Computed values

Crystal  Space group  Case  Theory  Remark  Highest-frequency Γ mode without LO–TO splitting [1/cm]
Sr2HgP2  I4/mmm  -  BLYP  without LO-TO splitting  316
MgCd2SeTe2  Cm  -  r²SCAN  without LO-TO splitting  280
As3AlN3Sb  Cm  -  PET-MAD-S 1.6 (machine-learned potential)  without LO-TO splitting  822
ZnGaAlSeTe3  P1  lattice parameters set to ZnInAlSeTe3 values  SevenNet-l3i5 (machine-learned potential)  without LO-TO splitting  309
B5N2As3  Imm2  -  HSE  without LO-TO splitting  986
WC-type niobium nitride  P-6m2  -  r²SCAN  without LO-TO splitting  534
Ba2LaNbO6  C2/m  +2% uniaxial strain along [010], other dimensions held  r²SCAN+D3(BJ)  without LO-TO splitting  755
Rb2K3AgO2Te  Pmm2  +3% biaxial strain parallel to (100), zero out-of-plane strain  GGA-PBEsol  without LO-TO splitting  507
InGaSb2  P-4m2  +3.6% shear, axes [110] and [001]  PET-MAD-S 1.6 (machine-learned potential)  without LO-TO splitting  212
CuGa3P2Te2  P-4m2  lattice parameters set to CuGa3P2Se2 values  r²SCAN  without LO-TO splitting  394
NbRuCo2  P4/mmm  -  PET-MAD-S 1.6 (machine-learned potential)  without LO-TO splitting  251
Ca3Zn5S5Se3  P3m1  -  r²SCAN  without LO-TO splitting  381
ZrPtSSe3  P3m1  +2.25% isotropic strain within the (0001) plane  rVV10  without LO-TO splitting  276
VWO2  R-3m  -  r²SCAN  without LO-TO splitting  605
HfZr2Ni  P4/mmm  -  SevenNet-0 (machine-learned potential)  without LO-TO splitting  143
RbMgSbI6  P312  under an applied pressure of 6 GPa  PET-OMAD-S (machine-learned potential)  without LO-TO splitting  273
Ruddlesden-Popper barium orthostannate  -  +0.8% isotropic strain within the (001) plane  GGA-PBEsol  without LO-TO splitting  571
ZrVSn  I4/mmm  -  GGA-PBEsol  without LO-TO splitting  268
YScCu2Ga2  P-3m1  under an applied pressure of 9 GPa  GGA-PBEsol  without LO-TO splitting  271
Pb2MgSnSe4  P2/m  +2.25% uniaxial strain along [010]  GGA-PBEsol  without LO-TO splitting  178
In3BP4  Amm2  -  SG4  without LO-TO splitting  601
Pb2HfOS3  Immm  lattice parameters set to Ba2HfOS3 values  r²SCAN  doubtful: two programs disagree under PBEsol; without LO-TO splitting  356
WTi4  C2/m  on the lattice of WMo4  r²SCAN  without LO-TO splitting  255
Cs2YbCl4  I4/mmm  at 4.5 GPa  SevenNet-0 (machine-learned potential)  without LO-TO splitting  289
Sc2ZrZn6  P6/mmm  -  MACE-MPA-0 (machine-learned potential)  without LO-TO splitting  216
PbGeTe4  I422  +1% biaxial strain parallel to (001), zero out-of-plane strain  MACE-MPA-0 (machine-learned potential)  without LO-TO splitting  143
InBi2O4Br  P4/mmm  -  MACE-MPA-0 (machine-learned potential)  without LO-TO splitting  533
Au2Ni3AgIn2  C222  -  r²SCAN  without LO-TO splitting  201
VGaF6  R-3  +0.75% biaxial strain in the (0001) plane  r²SCAN  without LO-TO splitting  652
CsCd4P2As  P4/mmm  on the lattice of CsMg4P2As  GGA-PBEsol  without LO-TO splitting  260
GaAl2Sb3  I-4m2  under an applied pressure of 1.5 GPa  GGA-PBEsol  without LO-TO splitting  343
Li2MgHgBi2  P-4m2  -  GGA-PBEsol  without LO-TO splitting  288